Task: estimate the LDA result for Hf substituting for Sc (12-fold site) in OSc4 (#221) (1 in 32) (remark: doubtful: it includes the strain energy of another functional's geometry).
Answer: substitutional energy 0.05 eV

Task: estimate the HSE06 result for the (11-20) facet of GaN2Y (#156) (5.3 Å film).
Answer: surface energy 1.02 J m⁻²

Task: estimate the HSE06 result for Al2In3P3Sb2 (#8).
Answer: E_form -0.35 eV atom⁻¹

Task: estimate the PBEsol result for CuNiZn2Ge (P2/m).
Answer: E_form -0.15 eV atom⁻¹

Q: What does PBEsol give for a (100) thin film of PtSi (about 8 Å thick, with Ge for the outermost Si)?
A: The DOS within ~0.2 eV of EF is 0.435 states/eV per atom.

Task: estimate the r2SCAN+D3(BJ)-ATM result for a neutral Zr-on-Au antisite defect in AuGaZr6 (#200) (32-atom cell).
Answer: DOS within ~0.4 eV of EF 1.003 states/eV per atom

Task: estimate the PBEsol result for the (11-20) facet of AsSn2Te (#166) (6.3 Å film).
Answer: DOS within ~0.2 eV of EF 0.391 states/eV per atom

Task: estimate the r2SCAN+SOC result for Ir5Ru4 (#139).
Answer: DOS within ~0.2 eV of EF 0.866 states/eV per atom

Task: estimate the PBEsol result for the (001) facet of MgO6V2 (#15) (8.1 Å film).
Answer: calculated VBM–CBM gap 2.75 eV

Q: What does LDA give for a neutral vacancy on the As sublattice (site 3 of 5) in ordered GaP0.375As0.625 (#160) (48-atom cell) (remark: doubtful)?
A: The net magnetic moment of the simulation cell (spin only) is 0.000 μB and the maximum local spin moment is 0.000 μB.

Task: estimate the r2SCAN result for Ge substituting for Ga in Al5As6Ga (#115) (1 in 4) (remark: doubtful).
Answer: net magnetic moment of the simulation cell (spin only) 0.111 μB and maximum local spin moment 0.019 μB

Q: What does SG4 give for Sr2Pd3AuSnGe3 (Cm) (remark: doubtful: it includes the strain energy of another functional's geometry)?
A: The E_form is -0.68 eV atom⁻¹.